Computed values

[ωB97X-D3(BJ)] gaseous MoF4(NH2)⁻, triplet, anion of: amidotetrafluoromolybdenum: highest Hirshfeld spin population on one F atom = 0.10, Hirshfeld spin population on the amido ligand = 0.03
[ωB97X-D3(BJ)] gaseous n-C3F7OCF=CF2⁻, doublet, anion of: perfluoro(propyl vinyl ether): highest Hirshfeld spin population on one F atom = 0.07, lowest Hirshfeld spin population on one C atom = 0.00, highest Hirshfeld spin population on one C atom = 0.49, Hirshfeld spin population on the O atom = 0.03
[ωB97X-D3(BJ)] gaseous SiF3(NHtBu)⁻, doublet, anion of: (tert-butylamino)trifluorosilane (remark: the ion is at best metastable): highest Hirshfeld spin population on one F atom = 0.10, Hirshfeld spin population on the tert-butylamido ligand = 0.06
[ωB97X-D3(BJ)] gaseous RuF3(OH), name: trifluoro(hydroxo)ruthenium (remark: a ground state's spin is unsure): highest Hirshfeld spin population on one F atom = 0.23, Hirshfeld spin population on the hydroxo ligand = 0.33
[ωB97X-D3(BJ)] gaseous Ta(iPr)F4⁺, doublet, cation of: tetrafluoro(isopropyl)tantalum: highest Hirshfeld spin population on one F atom = 0.04
[ωB97X-D3(BJ)] gaseous HfF4(NHMe2)⁻, doublet, anion of: (dimethylamine)tetrafluorohafnium (remark: the ion is at best metastable): highest Hirshfeld spin population on one F atom = 0.03, Hirshfeld spin population on the dimethylamine ligand = 0.14
[ωB97X-D3(BJ)] gaseous WF4Cl⁻, triplet, anion of: chlorotetrafluorotungsten: highest Hirshfeld spin population on one F atom = 0.10, Hirshfeld spin population on the Cl atom = 0.11
[ωB97X-D3(BJ)] gaseous TiF3Cl⁻, doublet, anion of: chlorotrifluorotitanium: highest Hirshfeld spin population on one F atom = 0.03, Hirshfeld spin population on the Cl atom = 0.03
[ωB97X-D3(BJ)] gaseous MoF5(OH)⁺, doublet, cation of: pentafluoro(hydroxo)molybdenum: highest Hirshfeld spin population on one F atom = 0.01, Hirshfeld spin population on the hydroxo ligand = 0.97